Au<sub>4</sub>Ti [C2/m] by WC => density of states within about 0.4 eV of the Fermi level 0.732 states/eV per atom
Sc3GaAl4N8 [Cm], Ti substituting for Sc (site 1 of 3), 1 in 6 by DFT (r2SCAN) => computed widest gap near the Fermi level 3.102 eV, computed gap between filled and empty levels 0.425 eV
InAu<sub>2</sub>(101) surface [I4/mcm], film 9.1 angstroms in thickness by hybrid DFT (HSE06) => density of states within about 0.2 eV of the Fermi level 0.290 states/eV per atom
Pd<sub>2</sub>Te<sub>3</sub> [R-3m] by optB88-vdW => computed band gap 0.0 eV
Mo<sub>3</sub>S<sub>2</sub>Se<sub>3</sub>Te [Cm], isolated sheet, 2-layer by HISS (remark: doubtful) => hole mass (harmonic mean over directions) 1.496 m_e
Zn<sub>3</sub>Cd<sub>2</sub>SSe<sub>4</sub>(100) surface [C2], film 13.7 angstroms in thickness by hybrid DFT (HSE06) => computed smallest direct gap 1.779 eV
InYO<sub>3</sub> [P6<sub>3</sub>cm], Ge substituting for O (site 3 of 4), 1/18 substitution by DFT-PBEsol => substitution energy 8.2 eV
CoW [P6<sub>3</sub>/mmc], Ir substituting for Co, 1/18 substitution by hybrid DFT (HSE06) => substitution energy -1.0 eV